- Sc₂Rh₃Au₃ [P4mm]: r²SCAN shear modulus G 68 GPa, Young's modulus E 180 GPa
- GeV3O9 [Cc]: r2SCAN+U (remark: the magnetic order is undecided) net spin moment 0.08 μ_B/atom